Calculated properties

KLuZnSe₃ (Cmcm) | DFT (r2SCAN) | density: 5.33 g/cm³ | energy above competing phases: 15 meV/atom | cohesive energy: 3.96 eV/atom
Rb₂NiO₂ (I4/mmm) | r2SCAN+U+rVV10 | density: 3.95 g/cm³ | energy above competing phases: -35 meV/atom
Bi₂P₄O₁₃ (C2/c) | DFT (r2SCAN) | density: 4.70 g/cm³ | energy above competing phases: -12 meV/atom | cohesive energy: 5.05 eV/atom
La4Ga2O9 (P21/c) | DFT (r2SCAN) | density: 5.68 g/cm³ | energy above competing phases: -4 meV/atom | cohesive energy: 6.35 eV/atom
Na₇Sr₈Mn₈PdH₄₈ (P1) | DFT (r2SCAN) | density: 2.97 g/cm³ | energy above competing phases: 24 meV/atom | cohesive energy: 2.61 eV/atom
LiGeTaO₅ (C2/c) | DFT (r2SCAN) | density: 5.64 g/cm³ | energy above competing phases: 8 meV/atom | cohesive energy: 5.97 eV/atom
Pd₅Ag₂Sn (I4/mmm) | DFT (r2SCAN) | density: 11.23 g/cm³ | energy above competing phases: -9 meV/atom | cohesive energy: 3.98 eV/atom | states at Fermi level: 0.16 per eV per atom
CsGaO₂ (Fd3̄m) | DFT (r2SCAN) | density: 5.24 g/cm³ | energy above competing phases: 38 meV/atom | cohesive energy: 4.26 eV/atom
Li4Ni3Ti5O16 (P1) | r2SCAN+U+rVV10 | density: 4.08 g/cm³ | energy above competing phases: 37 meV/atom
NbSi (Pnma) | DFT (r2SCAN) | density: 6.54 g/cm³ | energy above competing phases: 59 meV/atom | cohesive energy: 6.13 eV/atom | states at Fermi level: 0.54 per eV per atom
LiTa₆O₁₅ (Pmc2₁) | DFT (r2SCAN) | density: 7.57 g/cm³ | energy above competing phases: 91 meV/atom | cohesive energy: 7.13 eV/atom | states at Fermi level: 0.02 per eV per atom
BiMn₂O₅ (Pbam) | DFT (r2SCAN) | density: 7.17 g/cm³ | energy above competing phases: -62 meV/atom | cohesive energy: 4.74 eV/atom; vs experiment: density 7.133 g/cm³ (pycnometry)